At the HISS level, interstitial O in amorphous InGaZnO4 (at a site where it rests at charge 0 as a peroxide ion, with O bonded to Ga at 1.95 Å, Ga at 2.16 Å, and O bonded to Zn at 1.99 Å, Ga at 2.03 Å, Fermi level at the conduction band minimum, against ½O2) (remark: a learned potential made the glass; not checked against measurements, and a related check on crystals missed; a single hole may be bound too weakly; one site in one model; includes a lasting rearrangement of the glass) shows a ΔE_f (charge -1) of 0.27 eV.

According to PBE0-D3(BJ)/SMD//B3LYP-D4, the oxidative attack of peracetic acid on the Si–Ge bond of Si(GeH3)2(OH)–GeH3 (a cluster mimicking SiGe) in aqueous medium (3 additional explicit water molecules, 1 M etchant, stepwise oxidation) (remark: this method missed its lab check) has a ΔG(separated reactants → reactant complex) at 25 °C of 16.2 kJ mol⁻¹, a ΔG_TS1 vs. isolated reactants (Si–O bond making plus 2 H transfers, T = 25 °C) of 77.2 kJ mol⁻¹, a G_rel of the intermediate (adduct, 25 °C, separated reactants as reference) of 73.6 kJ mol⁻¹, a ΔG(TS2) vs. separated reactants (Ge–O forming, Si–Ge and O–O breaking, 25 °C) of 78.7 kJ mol⁻¹ and a ΔG of the product complex vs. separated reactants (25 °C) of -418.4 kJ mol⁻¹.